Computed values

[GGA-PBEsol] ordered AlAs₀.₂₅Sb₀.₇₅ (space group Cm) (remark: doubtful): mean electronic relative permittivity = 11.71, long-wavelength refractive index (mean over directions) = 3.422
[PBE0@PBE] MoSTe (space group Cm), two-dimensional structure, layer number N = 1: calculated smallest direct gap = 2.412 eV
[MEAM (force field)] MnFe3 (space group R-3m), (11-20) surface, 7.2 Å film: surface energy = 2.11 J/m²
[r²SCAN] GeSi₄C (112̄0) (space group P3m1), d_slab = 3.6 Å (remark: doubtful: it includes the strain energy of another functional's geometry): surface energy = 0.68 J/m²
[DFT-LDA] ordered Sb₂Se₁.₅Te₁.₅ (space group Cm), two-dimensional structure, N = 3 layers (remark: doubtful): ionization potential = 4.81 eV
[RPBE] cubic SrTiO₃ (space group Pm3̄m), Ti-site Sn (SnTi), substituted fraction x = 1/8 (remark: doubtful: it includes the strain energy of another functional's geometry): substitution energy = 4.94 eV
[r2SCAN+rVV10] W₂Mo (100) (space group C2/m), d_slab = 9.5 Å: work function = 4.12 eV
[SCAN] LiPd2Sn (space group Fm-3m), neutral Pd vacancy, 32-atom cell, from the pure elements (remark: doubtful: it includes the strain energy of another functional's geometry): formation energy = 0.79 eV